Computed values

gaseous In(OMe)2, name: dimethoxoindium
functional: binary-encounter-Bethe (BEB) theory on Hartree-Fock orbitals with an ωB97M-V threshold
remark: not checked against measurements
total electron-impact ionization cross section at 70 eV: 12.4 Å²
total electron-impact ionization cross section at 100 eV: 12.5 Å²
total electron-impact ionization cross section at 200 eV: 10.5 Å²
total electron-impact ionization cross section at 500 eV: 6.49 Å²
total electron-impact ionization cross section at 1000 eV: 4.03 Å²

gaseous HfCp2(OMe)2, name: bis(cyclopentadienyl)dimethoxohafnium
functional: binary-encounter-Bethe (BEB) theory on Hartree-Fock orbitals with an ωB97M-V threshold
remark: not checked against measurements; Hartree-Fock's electronic state may differ from DFT's
total electron-impact ionization cross section at 70 eV: 33.4 Å²
total electron-impact ionization cross section at 100 eV: 32.9 Å²
total electron-impact ionization cross section at 200 eV: 26.5 Å²
total electron-impact ionization cross section at 500 eV: 15.7 Å²
total electron-impact ionization cross section at 1000 eV: 9.57 Å²

gaseous nBu, name: butyl radical
functional: binary-encounter-Bethe (BEB) theory on Hartree-Fock orbitals with an ωB97M-V threshold
remark: not checked against measurements
total electron-impact ionization cross section at 70 eV: 10.8 Å²
total electron-impact ionization cross section at 100 eV: 10.5 Å²
total electron-impact ionization cross section at 200 eV: 8.33 Å²
total electron-impact ionization cross section at 500 eV: 4.85 Å²
total electron-impact ionization cross section at 1000 eV: 2.93 Å²

gaseous GaH3(thf), name: trihydrido(tetrahydrofuran)gallium
functional: binary-encounter-Bethe (BEB) theory on Hartree-Fock orbitals with an ωB97M-V threshold
remark: not checked against measurements
total electron-impact ionization cross section at 70 eV: 15.1 Å²
total electron-impact ionization cross section at 100 eV: 14.8 Å²
total electron-impact ionization cross section at 200 eV: 12.0 Å²
total electron-impact ionization cross section at 500 eV: 7.32 Å²
total electron-impact ionization cross section at 1000 eV: 4.54 Å²

gaseous LuI3, name: lutetium triiodide
functional: binary-encounter-Bethe (BEB) theory on Hartree-Fock orbitals with an ωB97M-V threshold
remark: not checked against measurements; Hartree-Fock's electronic state may differ from DFT's
total electron-impact ionization cross section at 70 eV: 18.5 Å²
total electron-impact ionization cross section at 100 eV: 17.1 Å²
total electron-impact ionization cross section at 200 eV: 12.8 Å²
total electron-impact ionization cross section at 500 eV: 7.38 Å²
total electron-impact ionization cross section at 1000 eV: 4.56 Å²

gaseous GeH(OMe)2, name: hydridodimethoxogermanium
functional: binary-encounter-Bethe (BEB) theory on Hartree-Fock orbitals with an ωB97M-V threshold
remark: not checked against measurements
total electron-impact ionization cross section at 70 eV: 11.8 Å²
total electron-impact ionization cross section at 100 eV: 11.7 Å²
total electron-impact ionization cross section at 200 eV: 9.49 Å²
total electron-impact ionization cross section at 500 eV: 5.67 Å²
total electron-impact ionization cross section at 1000 eV: 3.46 Å²

gaseous Zn(OEt), name: ethoxozinc
functional: binary-encounter-Bethe (BEB) theory on Hartree-Fock orbitals with an ωB97M-V threshold
remark: not checked against measurements
total electron-impact ionization cross section at 70 eV: 9.72 Å²
total electron-impact ionization cross section at 100 eV: 9.69 Å²
total electron-impact ionization cross section at 200 eV: 8.15 Å²
total electron-impact ionization cross section at 500 eV: 5.16 Å²
total electron-impact ionization cross section at 1000 eV: 3.26 Å²

gaseous Zr(SiCl3)Cl3, name: trichloro(trichlorosilyl)zirconium
functional: binary-encounter-Bethe (BEB) theory on Hartree-Fock orbitals with an ωB97M-V threshold
remark: not checked against measurements; Hartree-Fock's electronic state may differ from DFT's
total electron-impact ionization cross section at 70 eV: 23.6 Å²
total electron-impact ionization cross section at 100 eV: 22.8 Å²
total electron-impact ionization cross section at 200 eV: 17.7 Å²
total electron-impact ionization cross section at 500 eV: 10.2 Å²
total electron-impact ionization cross section at 1000 eV: 6.14 Å²

gaseous AlCl2(NiPr2), name: dichloro(diisopropylamido)aluminium
functional: binary-encounter-Bethe (BEB) theory on Hartree-Fock orbitals with an ωB97M-V threshold
remark: not checked against measurements
total electron-impact ionization cross section at 70 eV: 25.9 Å²
total electron-impact ionization cross section at 100 eV: 25.2 Å²
total electron-impact ionization cross section at 200 eV: 19.9 Å²
total electron-impact ionization cross section at 500 eV: 11.6 Å²
total electron-impact ionization cross section at 1000 eV: 6.98 Å²

gaseous SnMeCl, name: chloro(methyl)tin
functional: binary-encounter-Bethe (BEB) theory on Hartree-Fock orbitals with an ωB97M-V threshold
remark: not checked against measurements
total electron-impact ionization cross section at 70 eV: 10.5 Å²
total electron-impact ionization cross section at 100 eV: 9.83 Å²
total electron-impact ionization cross section at 200 eV: 7.35 Å²
total electron-impact ionization cross section at 500 eV: 4.12 Å²
total electron-impact ionization cross section at 1000 eV: 2.45 Å²

gaseous SiCl2(NH3), name: amminedichlorosilicon
functional: binary-encounter-Bethe (BEB) theory on Hartree-Fock orbitals with an ωB97M-V threshold
remark: not checked against measurements
total electron-impact ionization cross section at 70 eV: 12.8 Å²
total electron-impact ionization cross section at 100 eV: 12.2 Å²
total electron-impact ionization cross section at 200 eV: 9.29 Å²
total electron-impact ionization cross section at 500 eV: 5.29 Å²
total electron-impact ionization cross section at 1000 eV: 3.17 Å²

gaseous BMe2I, name: iododimethylborane
functional: binary-encounter-Bethe (BEB) theory on Hartree-Fock orbitals with an ωB97M-V threshold
remark: not checked against measurements
total electron-impact ionization cross section at 70 eV: 12.8 Å²
total electron-impact ionization cross section at 100 eV: 12.1 Å²
total electron-impact ionization cross section at 200 eV: 9.15 Å²
total electron-impact ionization cross section at 500 eV: 5.17 Å²
total electron-impact ionization cross section at 1000 eV: 3.09 Å²

gaseous tBuNHNH2, name: tert-butylhydrazine
functional: binary-encounter-Bethe (BEB) theory on Hartree-Fock orbitals with an ωB97M-V threshold
remark: not checked against measurements
total electron-impact ionization cross section at 70 eV: 15.5 Å²
total electron-impact ionization cross section at 100 eV: 15.2 Å²
total electron-impact ionization cross section at 200 eV: 12.2 Å²
total electron-impact ionization cross section at 500 eV: 7.19 Å²
total electron-impact ionization cross section at 1000 eV: 4.37 Å²

gaseous MoO2(OMe), name: methoxodioxomolybdenum
functional: binary-encounter-Bethe (BEB) theory on Hartree-Fock orbitals with an ωB97M-V threshold
remark: not checked against measurements; Hartree-Fock's electronic state may differ from DFT's
total electron-impact ionization cross section at 70 eV: 10.2 Å²
total electron-impact ionization cross section at 100 eV: 10.4 Å²
total electron-impact ionization cross section at 200 eV: 8.92 Å²
total electron-impact ionization cross section at 500 eV: 5.57 Å²
total electron-impact ionization cross section at 1000 eV: 3.46 Å²

gaseous SeBr3, name: selenium tribromide
functional: binary-encounter-Bethe (BEB) theory on Hartree-Fock orbitals with an ωB97M-V threshold
remark: not checked against measurements
total electron-impact ionization cross section at 70 eV: 15.4 Å²
total electron-impact ionization cross section at 100 eV: 14.4 Å²
total electron-impact ionization cross section at 200 eV: 10.7 Å²
total electron-impact ionization cross section at 500 eV: 5.97 Å²
total electron-impact ionization cross section at 1000 eV: 3.54 Å²

gaseous AsMe2(NHMe), name: dimethyl(methylamino)arsine
functional: binary-encounter-Bethe (BEB) theory on Hartree-Fock orbitals with an ωB97M-V threshold
remark: not checked against measurements
total electron-impact ionization cross section at 70 eV: 15.0 Å²
total electron-impact ionization cross section at 100 eV: 14.4 Å²
total electron-impact ionization cross section at 200 eV: 11.2 Å²
total electron-impact ionization cross section at 500 eV: 6.49 Å²
total electron-impact ionization cross section at 1000 eV: 3.91 Å²

gaseous GeMe3(NH2), name: aminotrimethylgermane
functional: binary-encounter-Bethe (BEB) theory on Hartree-Fock orbitals with an ωB97M-V threshold
remark: not checked against measurements
total electron-impact ionization cross section at 70 eV: 14.8 Å²
total electron-impact ionization cross section at 100 eV: 14.3 Å²
total electron-impact ionization cross section at 200 eV: 11.2 Å²
total electron-impact ionization cross section at 500 eV: 6.47 Å²
total electron-impact ionization cross section at 1000 eV: 3.90 Å²

gaseous BH2Ph, name: phenylborane
functional: binary-encounter-Bethe (BEB) theory on Hartree-Fock orbitals with an ωB97M-V threshold
remark: not checked against measurements
total electron-impact ionization cross section at 70 eV: 14.8 Å²
total electron-impact ionization cross section at 100 eV: 14.4 Å²
total electron-impact ionization cross section at 200 eV: 11.3 Å²
total electron-impact ionization cross section at 500 eV: 6.60 Å²
total electron-impact ionization cross section at 1000 eV: 4.00 Å²

gaseous SnCpCl3, name: trichloro(cyclopentadienyl)tin
functional: binary-encounter-Bethe (BEB) theory on Hartree-Fock orbitals with an ωB97M-V threshold
remark: not checked against measurements
total electron-impact ionization cross section at 70 eV: 22.4 Å²
total electron-impact ionization cross section at 100 eV: 21.6 Å²
total electron-impact ionization cross section at 200 eV: 16.8 Å²
total electron-impact ionization cross section at 500 eV: 9.71 Å²
total electron-impact ionization cross section at 1000 eV: 5.85 Å²

gaseous Pt(CO)4, name: tetracarbonylplatinum
functional: binary-encounter-Bethe (BEB) theory on Hartree-Fock orbitals with an ωB97M-V threshold
remark: not checked against measurements; Hartree-Fock's electronic state may differ from DFT's
total electron-impact ionization cross section at 70 eV: 15.4 Å²
total electron-impact ionization cross section at 100 eV: 15.8 Å²
total electron-impact ionization cross section at 200 eV: 13.5 Å²
total electron-impact ionization cross section at 500 eV: 8.41 Å²
total electron-impact ionization cross section at 1000 eV: 5.23 Å²

gaseous SnMe4, name: tetramethyltin
functional: binary-encounter-Bethe (BEB) theory on Hartree-Fock orbitals with an ωB97M-V threshold
remark: not checked against measurements
total electron-impact ionization cross section at 70 eV: 16.5 Å²
total electron-impact ionization cross section at 100 eV: 15.7 Å²
total electron-impact ionization cross section at 200 eV: 12.1 Å²
total electron-impact ionization cross section at 500 eV: 6.88 Å²
total electron-impact ionization cross section at 1000 eV: 4.12 Å²

gaseous AlMe2(OiPr), name: isopropoxodimethylaluminium (DMAI)
functional: binary-encounter-Bethe (BEB) theory on Hartree-Fock orbitals with an ωB97M-V threshold
remark: not checked against measurements
total electron-impact ionization cross section at 70 eV: 18.0 Å²
total electron-impact ionization cross section at 100 eV: 17.6 Å²
total electron-impact ionization cross section at 200 eV: 14.0 Å²
total electron-impact ionization cross section at 500 eV: 8.18 Å²
total electron-impact ionization cross section at 1000 eV: 4.95 Å²

gaseous GeMe2F, name: fluorodimethylgermanium
functional: binary-encounter-Bethe (BEB) theory on Hartree-Fock orbitals with an ωB97M-V threshold
remark: not checked against measurements
total electron-impact ionization cross section at 70 eV: 9.66 Å²
total electron-impact ionization cross section at 100 eV: 9.50 Å²
total electron-impact ionization cross section at 200 eV: 7.65 Å²
total electron-impact ionization cross section at 500 eV: 4.55 Å²
total electron-impact ionization cross section at 1000 eV: 2.77 Å²

gaseous Ge(OEt)4, name: tetraethoxygermane
functional: binary-encounter-Bethe (BEB) theory on Hartree-Fock orbitals with an ωB97M-V threshold
remark: not checked against measurements
total electron-impact ionization cross section at 70 eV: 29.5 Å²
total electron-impact ionization cross section at 100 eV: 29.4 Å²
total electron-impact ionization cross section at 200 eV: 24.1 Å²
total electron-impact ionization cross section at 500 eV: 14.4 Å²
total electron-impact ionization cross section at 1000 eV: 8.82 Å²